{"compound": "Sr4Bi3", "space_group": "I-43d", "system": "neutral Sr-on-Bi antisite, 28-atom cell", "method": "DFT-PBE", "density of states within about 0.4 eV of the Fermi level [states/eV per atom]": 0.147}